Calculated properties

[HSE06 on r2SCAN geometries] a-GaZnO (Ga:Zn = 5:1), O atom (bonded to 4 Ga; 3.84 Å from the defect) at interstitial H (charge -1; as a hydroxyl; nearest metals Zn at 2.3 Å, Ga at 2.3 Å, Ga at 2.4 Å, Ga at 2.7 Å and Ga at 3.0 Å) (remark: such values missed their lab check; a learned potential made the glass; metals trap two of the electrons; includes a lasting rearrangement of the glass): ¹⁷O NMR quadrupolar coupling parameter C_Q = 2.10 MHz
[r2SCAN+rVV10] α-cristobalite SiO2(101) with 4.9 single silanols per nm², band of the free O-H stretch of weakly hydrogen-bonded OH2 bonded to Y (one mode per cell) at the reacting site after the step Y-O-H* + HfCl4 → Y-O-HfCl3* + HCl (earlier: YCp3 binds at O-H and loses Cp as CpH, then H2O replaces the grafted group's Cp with OH, releasing CpH (twice)), 1.6 nm² cell (remark: not checked against measurements; one OH had gained or lost an atom beforehand, which the equation doesn't show; the product may have lower forms): per-cell infrared absorption intensity for light polarized normal to the surface = 0.0 km/mol
[CCSD(T)//ωB97X-D3(BJ)] gas-phase dissociative electron attachment e⁻ + SiMe3(OtBu) → SiMe2(OtBu)⁻ + CH3 (remark: not checked against measurements): Eth (thermochemical, 0 K) = 2.93 eV
[rev-vdW-DF2 with HSE06 band edges] Al4Sb3As [P-43m, #215], B substitutional on Sb (B_Sb), ordered alloy, chemical potentials referenced to the elemental phases (remark: not checked against measurements): E_form (EF at midgap) = 1.90 eV, most stable charge state with the Fermi level at midgap = -2 e
[r2SCAN on r2SCAN+rVV10 geometries] bare Ta(110), Ti atom (in Cl2Ti; bonded to 2 Cl, and to 3 Ta of the surface) of the adsorbed product of the step TiCl3* → TiCl2* + Cl* (earlier: TiCl4 dissociates at its bond to Cl), coverage 0.81 per nm² (remark: may be in another magnetic state; the product may have lower forms): ground-state Bader charge of Ti = 0.93 e, ground-state local spin moment of Ti = 0.08 μ_B
[harmonic transition-state theory on r2SCAN+rVV10//rev-vdW-DF2] reaction HF* → F* + H* on Si-terminated PtSi(011) (axes b < a < c) precovered with 5.7 F per nm², surface cell area 1.58 nm² (remark: the same calculation in rev-vdW-DF2 missed its lab check on clean surfaces' barriers; the surface itself rearranges; the layer rearranges into a lower form than its reference; an adsorbed state may be short-lived; counts from the reactant's rearranged layer; the top may be too high, as its layer is in a higher form than the reactant's): log10 of the site-normalized backward rate constant in s⁻¹ at unit coverages, 300 °C = -2.0
[r2SCAN+rVV10//rev-vdW-DF2] the reaction CH3CH(CH3)OH* → CH3CH(CH3)O* + H* on Mo(110) precovered with 10.7 O per nm², 1.12 nm² cell (remark: the same calculation in rev-vdW-DF2 missed its lab check on clean surfaces' barriers; the layer has a lower arrangement that the search missed; any barrier to entering the layer is left out): apparent activation barrier, referenced to the gas-phase reactant = -0.76 eV
[HSE06] gallium arsenide, S–Ga defect pair (S_As–Ga_As), charge +1, spin 1, about Cs symmetry, nucleus: Ga with 3 As at 2.44 to 2.47 Å and 1 Ga at 2.52 Å, 2.52 Å from the atom with the most spin (remark: the ground state is unsure): Voronoi atomic spin population ρ = 0.160 electrons, site-projected net spin of s character (PAW sphere) = 0.018 electrons, spin-up minus spin-down p occupation in the atom's PAW sphere = 0.113 electrons, d-orbital spin population in the atom's PAW sphere = 0.015 electrons
[r2SCAN+rVV10//rev-vdW-DF2] MoO2Cl2 adsorbed on Si-terminated Mo3Si(110) precovered with 7.4 Cl per nm², surface cell area 1.35 nm² (remark: the same calculation in rev-vdW-DF2 missed its lab check on clean surfaces; the layer rearranges into a higher form than its reference, and a lower one may exist; it may split as it lands): ΔΔE_ads vs. clean surface (positive = weaker binding) = 1.91 eV
[rev-vdW-DF2] SiH3SiH2SiH2 adsorbed on Si-terminated CoSi2(111) precovered with 2.7 Me-amd per nm², 1.49 nm² cell, Me-amd: N,N'-dimethylacetamidinate (remark: this method missed its lab check on clean surfaces; a pose with a barely broken bond is lower; an adsorbed state may be short-lived; the layer has a lower arrangement that the search missed; the clean surface was searched harder than the layer; the clean surface's cell may differ in width): ΔΔE_ads vs. clean surface (positive = weaker binding) = 0.15 eV
[HSE06+D3(BJ)//r2SCAN+rVV10] 4-atom Nb nanocluster on the CH3-capped Si(111) surface, one CH3 per top Si atom, best structure from the search, no reaction with the substrate (remark: the same calculation in r2SCAN+rVV10 missed its lab check; an atom lies within the surface; includes the cost of raising sunken adatoms to the surface; rests on an intact structure that is metastable against reacting with the surface): energy gain per atom on clustering of isolated adatoms (positive if clustering is favorable) = 0.16 eV
[HSE06 on r2SCAN geometries] amorphous Ga-Zn oxide (Ga:Zn = 2:1), Ga atom (bonded to 4 O; 3.64 Å from the defect) at interstitial H (charge -1; as a hydroxyl; nearest metals Ga at 2.2 Å, Ga at 2.2 Å, Zn at 2.4 Å, Ga at 2.9 Å and Ga at 3.1 Å) (remark: such values missed their lab check; a learned potential made the glass; metals trap two of the electrons): C_Q(⁷¹Ga) = 20.2 MHz
[r2SCAN] Ti_Si at the (114)[1-10] symmetric tilt grain boundary in C11b MoSi2, most stable site, solute coverage of 1 atom per 0.81 nm²: minimum Ti-Si distance from the solute = 2.45 Å, minimum Ti-Mo distance from the solute = 2.62 Å, atoms-in-molecules (AIM) charge of the Ti solute atom = 1.25 e, atomic magnetic moment of the Ti solute, Hirshfeld partitioning = 0.00 μ_B, Voronoi atomic volume of segregated Ti = 15.9 Å^3
[r2SCAN] Ga DB (N_3 back-bonds) with added S, Si3N4 on polar GaN, near-interface, Ga-face GaN(0001)/Si3N4, interface no. 1, 0.6 Å on the GaN side (remark: one site in one model; the site was built around H, so may be tight; a lower structure may be missing; the passivant also bonds to other atoms; not checked against measurements): energy gain on capture of a free S atom (positive if bound) without change of the charge state 0 = 3.01 eV
[LAK on r2SCAN geometries] amorphous indium gallium zinc oxide with an atomic ratio of In:Ga:Zn = 2:3:1, Ga atom (bonded to 5 O; 3.95 Å from the defect) (the lower in coupling of 2 such) at an O vacancy holding one H (charge +1; as H on metal; the missing O was bonded to 1 In, 1 Ga and 1 Zn; nearest metals In at 1.7 Å, Zn at 2.1 Å, Ga at 2.4 Å, In at 3.2 Å and In at 3.4 Å) (remark: such values missed their lab check; a learned potential made the glass; includes a lasting rearrangement of the glass): C_Q(⁷¹Ga) = -20.5 MHz
[DD-PBE0] interstitial H in amorphous In-W oxide (In:W = 5:1), mean over samples, Fermi level at the conduction band minimum, against ½H2 (remark: a learned potential made the glass; the activation energy is too high, to judge by measurements on In-Ga-Zn oxides): sum of the lowest formation energy and the long-range migration barrier, charge +1 = 0.82 eV